Task: estimate the r2SCAN result for Bi₆SnO₁₂(213̄1) surface (space group R3̄).
Answer: γ_surf 0.2 J m-2

Task: estimate the r2SCAN result for the (100) surface of NaInTe2 (space group I4/mcm).
Answer: γ_surf 0.1 J m-2

Task: estimate the r2SCAN result for MnFe₁₄Al(112) surface (space group Cmmm).
Answer: γ_surf 2.5 J m-2

Task: estimate the r2SCAN result for Th₅Rh₂(201) surface (space group C2/c).
Answer: γ_surf 1.2 J m-2